With ωB97M-V//ωB97X-D3(BJ), we obtain for gaseous InF3(SMe2) (name: (dimethyl sulfide)trifluoroindium) a contribution of sulfur 3p atomic orbitals to the molecular orbital that loses an electron on vertical ionization of 70 %, a contribution of fluorine 2p atomic orbitals to the molecular orbital that loses an electron on vertical ionization of 12 %, a contribution of hydrogen 1s atomic orbitals to the molecular orbital that loses an electron on vertical ionization of 10 % and a hole-orbital RMS radius (vertical ionisation) of 1.9 Å.

Calculations on gaseous GaCl3(SMe2) (name: trichloro(dimethyl sulfide)gallium) with ωB97M-V//ωB97X-D3(BJ) yield a contribution of sulfur 3p atomic orbitals to the molecular orbital that loses an electron on vertical ionization of 54 %, a contribution of chlorine 3p atomic orbitals to the molecular orbital that loses an electron on vertical ionization of 35 %, a contribution of hydrogen 1s atomic orbitals to the molecular orbital that loses an electron on vertical ionization of 7 % and a hole-orbital RMS radius (vertical ionisation) of 2.3 Å.

With ωB97M-V//ωB97X-D3(BJ), we obtain for gaseous PH2(SMe) (name: (methanethiolato)phosphine) a contribution of sulfur 3p atomic orbitals to the molecular orbital that loses an electron on vertical ionization of 86 %, a contribution of hydrogen 1s atomic orbitals to the molecular orbital that loses an electron on vertical ionization of 12 % and a hole-orbital RMS radius (vertical ionisation) of 1.5 Å.

With ωB97M-V//ωB97X-D3(BJ), we obtain for gaseous SCl2 (name: sulfur dichloride) a contribution of sulfur 3p atomic orbitals to the molecular orbital that loses an electron on vertical ionization of 63 %, a contribution of chlorine 3p atomic orbitals to the molecular orbital that loses an electron on vertical ionization of 36 % and a hole-orbital RMS radius (vertical ionisation) of 1.7 Å.